First-principles data

formula & space group & method & separation of the n-type and p-type Fermi-level pinning energies [eV] \\
\hline
TaZn$_2$AgNa$_2$O$_6$ & C2/m, monoclinic & derived from HSE06, and from the study of doping limits (r2SCAN, against HSE06's band edges) & 0.07 \\
strontium tin oxide (Sr$_2$SnO$_3$) & P2$_1$/c, monoclinic & derived from HSE06, and from the study of doping limits (r2SCAN, against HSE06's band edges) & 1.50 \\
lithium gallium nitride (Li$_3$Ga$_3$N$_4$) & I-42m, tetragonal & derived from HSE06, and from the study of doping limits (r2SCAN, against HSE06's band edges) & -0.48 \\
silver aluminum sulfide (AgAl$_5$S$_8$) & Pmma, orthorhombic & derived from HSE06, and from the study of doping limits (r2SCAN+rVV10, against HSE06's band edges) & 1.33 \\
Al$_6$MgGeP$_8$ & Pm, monoclinic & derived from HSE06, and from the study of doping limits (r2SCAN, against HSE06's band edges) & 0.39 \\
Li4CdGe2TeS6 & Cc & derived from HSE06, and from the study of doping limits (r2SCAN+rVV10, against HSE06's band edges) & 0.62 \\
BeWSi$_{10}$C$_{12}$ & P-42m, tetragonal & derived from HSE06, and from the study of doping limits (r2SCAN, against HSE06's band edges) & -0.26 \\
AlIn$_2$Mg$_4$Ag$_3$S$_{10}$ & C2, monoclinic & derived from HSE06, and from the study of doping limits (r2SCAN, against HSE06's band edges) & 0.83 \\
SrKSiTe$_3$ & C2/m, monoclinic & derived from HSE06, and from the study of doping limits (r2SCAN, against HSE06's band edges) & 0.73 \\
Cu2Al2TeS3 & C2 & derived from HSE06, and from the study of doping limits (r2SCAN, against HSE06's band edges) & 1.17 \\
BaSr3O4 & Pm-3m & derived from HSE06, and from the study of doping limits (r2SCAN, against HSE06's band edges) & 3.89 \\
LiInSiTeSe3 & P1 & derived from HSE06, and from the study of doping limits (r2SCAN+rVV10, against HSE06's band edges) & 0.73 \\
ordered Mg$_{0.2}$Hg$_{0.8}$Te & I-4m2, tetragonal & derived from HSE06, and from the study of doping limits (r2SCAN+rVV10, against HSE06's band edges) & 1.03 \\
AlLiSiTe$_4$ & I-4, tetragonal & derived from HSE06, and from the study of doping limits (r2SCAN+rVV10, against HSE06's band edges) & 0.75 \\
ordered Sm$_2$Cd$_{0.5}$Zn$_{0.5}$PdO$_6$ & P-1, triclinic & derived from HSE06, and from the study of doping limits (r2SCAN, against HSE06's band edges) & 0.60 \\
defect chalcopyrite Al$_2$CdTe$_4$ & - & derived from HSE06, and from the study of doping limits (r2SCAN+rVV10, against HSE06's band edges) & 1.57 \\
Al$_2$MgSe$_2$S$_2$ & R-3m, rhombohedral & derived from HSE06+D3, and from the study of doping limits (r2SCAN+rVV10, against HSE06's band edges) & 1.56 \\
ZnLi$_6$GeSi$_2$Te$_2$Se$_8$ & P2$_1$, monoclinic & derived from HSE06, and from the study of doping limits (r2SCAN+rVV10, against HSE06's band edges) & 0.76 \\
magnesium gallium tin phosphide (Mg$_3$Ga$_{10}$Sn$_3$P$_{16}$) & P-43n, cubic & derived from HSE06, and from the study of doping limits (r2SCAN, against HSE06's band edges) & 0.60 \\
AgHgVO4 & Pnma & derived from HSE06, and from the study of doping limits (r2SCAN, against HSE06's band edges) & 0.55 \\
potassium magnesium silicide (K$_6$MgSi$_8$) & Pa-3, cubic & derived from HSE06, and from the study of doping limits (r2SCAN, against HSE06's band edges) & 0.69 \\
CdLi$_4$Ge$_2$TeSe$_6$ & Cc, monoclinic & derived from HSE06, and from the study of doping limits (r2SCAN, against HSE06's band edges) & 0.73 \\
lithium magnesium gallium sulfide (LiMg$_{14}$GaS$_{16}$) & I4/mmm, tetragonal & derived from HSE06, and from the study of doping limits (r2SCAN, against HSE06's band edges) & 0.47 \\
wurtzite-derived WZn$_3$N$_4$ & - & derived from HSE06, and from the study of doping limits (r2SCAN, against HSE06's band edges) & 2.41 \\